HSE06+D3(BJ) run on TaW3S5Se3 (space group Cm), neutral antisite sulfur on the selenium sublattice (S_Se) (site 1 of 3), 24-atom supercell, elemental reference states (remark: doubtful: it includes the strain energy of another functional's geometry) finished: energy of formation = -0.43 eV
PBEsol+DMFT run on Ti2IrCo (space group R-3m), platinum replacing cobalt (Pt_Co), 1 out of 8 finished: maximum dynamically screened moment of a d shell in the paramagnetic state = 0.982 μB, largest instantaneous d-electron local moment = 1.603 μB
HSE run on MgGeF4 (space group P1) (remark: doubtful) finished: hole effective mass (harmonic mean over directions) = 2.949 m_0
r²SCAN run on AuAg2 (space group Immm) finished: lattice parameter a = 2.899 angstrom, length of lattice vector b = 4.119 angstrom, length of lattice vector c = 8.711 angstrom, density = 13.18 g/cc, mean nearest-neighbour distance = 2.899 angstrom, minimum nearest-neighbour distance = 2.899 angstrom
PET-OMat-S (machine-learned potential) run on NbPt2 (space group Immm), cadmium replacing niobium (Cd_Nb), 1 out of 9 finished: energy of substitution = 2.10 eV
GGA-PBEsol run on Lu4AlGa3C4 (space group Cm) finished: polycrystalline P-wave velocity = 5.041 km s⁻¹, S-wave velocity of the polycrystalline material = 3.114 km s⁻¹, Debye characteristic temperature from elastic data = 417.3 K
r²SCAN run on Zn2SnO4 (space group Cmmm), (110) surface, 4.8 Å film finished: CBM depth below vacuum = 4.12 eV; vs experiment: Zn2SnO4 (Fd-3m): electron affinity 4.1 eV
r²SCAN+D3(BJ)-ATM run on Sr2Pd(100) slab (space group I4/mcm), 14.9 Å slab finished: surface formation energy = 0.46 J m⁻²